DFT results

transition-state theory on r2SCAN+rVV10 (no better than guessing on published processes) run on bare Cu(111) versus amorphous SiO2 with 4.1 OH per nm², initial uptake of bis(cyclopentadienyl)dimethylhafnium after the inhibitor bis(dimethylamino)dimethylsilane (100 Pa; a layer with a one-molecule gap in each cell wherever it stays), precursor at 10 Pa (remark: this method missed its lab check on sticking probabilities; first steps on ideal surfaces, not a film's selectivity; one patch of a glass that a learned potential made; the limits are for a further step that takes 1 s or no time; the slab has a lower form; this approach missed its lab check on selectivity; uptake on Cu(111) may be too high; uptake on SiO2 is rough) finished: minimum log10 ratio of the uptake rate on Cu(111) to that on SiO2 at 150 °C = -1.2, minimum log10 ratio of the uptake rate on Cu(111) to that on SiO2 at 250 °C = -2.3, minimum log10 ratio of the uptake rate on Cu(111) to that on SiO2 at 350 °C = -2.0, upper limit of log10 of the uptake rate on Cu(111) over that on SiO2 at 150 °C = 3.6, upper limit of log10 of the uptake rate on Cu(111) over that on SiO2 at 250 °C = 2.8, upper limit of log10 of the uptake rate on Cu(111) over that on SiO2 at 350 °C = 2.3